Simulation summary

According to PET-OMat-S (machine-learned potential), NaLiZnGeSe4 in Pc has a formation energy of -0.75 eV/atom.
At the optB86b-vdW level, ZrNbMoN3 in P-3m1 shows a formation energy of -1.16 eV/atom.
According to DFT-LDA, HfMo3C2N2 in P-3m1 (remark: doubtful: it includes the strain energy of another functional's geometry) has a formation energy of -0.72 eV/atom.
At the r2SCAN+SOC level, Ta4NbW5 in P4/mmm shows a formation energy of -0.08 eV/atom.
According to DFT-LDA, AlNi2In in P63/mmc (remark: doubtful: it includes the strain energy of another functional's geometry) has a formation energy of -0.38 eV/atom.
According to DFT (PBEsol), Hf6CO2 in P-31m has a formation energy of -1.42 eV/atom.
At the r2SCAN meta-GGA level, BaCaSr4In2O2 in I4/mmm shows a formation energy of -1.45 eV/atom.
According to LAK, Ca2Ni3P4 in P-4m2 (remark: doubtful: it includes the strain energy of another functional's geometry) has a formation energy of -0.78 eV/atom.
At the r2SCAN meta-GGA level, BeZn4S5 in I-4m2 shows a formation energy of -1.02 eV/atom.
According to HSE06 hybrid DFT, Zn5S3Se2 in Cm has a formation energy of -0.93 eV/atom.
According to DFT-LDA, ScZn2Si in P4/mmm has a formation energy of -0.45 eV/atom.
At the DFT (PBEsol) level, CuPtAgAl in F-43m shows a formation energy of -0.31 eV/atom.
At the DFT-LDA level, NbMoN2 in Pmc21 (remark: doubtful: it includes the strain energy of another functional's geometry) shows a formation energy of -1.40 eV/atom.
At the rSCAN level, Ti3V3C4Si2 in P3m1 (remark: doubtful: it includes the strain energy of another functional's geometry) shows a formation energy of -0.78 eV/atom.
At the r2SCAN+D3(BJ) level, TaWIr6 in P-6m2 shows a formation energy of -0.56 eV/atom.
According to DFT (PBEsol), IrRhPt4Al4 in C2/m has a formation energy of -0.80 eV/atom.